First-principles data

According to r²SCAN+rVV10 shifted to the HSE06 gap, GeAtBr [P3m1] has a zero-frequency electronic refractive index of 2.80, an ε$_{∞}$ of 7.83, a real refractive index (589 nm) of 3.14, a birefringence Δn at long wavelengths of 0.158, a birefringence Δn at 589 nm of 0.239 and a direct absorption onset at α = 1 μm⁻¹ of 2.62 eV.
At the DFT (r2SCAN) level, rhombohedral AgZn$_{7}$Al$_{12}$ [R$\bar{3}$] shows a CIE 1976 lightness of 96, a CIE a* of 0.00, a CIELAB b* of 1 and a C*$_{ab}$ of 1.
At the DFT (r2SCAN) level, monoclinic SrAs$_{2}$P [C2/m] shows a bulk modulus B of 46 GPa.
According to r²SCAN+SOC, orthorhombic Ca$_{3}$BiAs [Pmmn] has a spin splitting ΔE$_{VB}$ of 0.00 meV, a linear-in-k valence-band spin-splitting parameter of 0.00 eV Å, an energy separation of the spin-split conduction bands of 0.00 meV and a conduction-band spin-splitting coefficient α of 0.00 eV Å.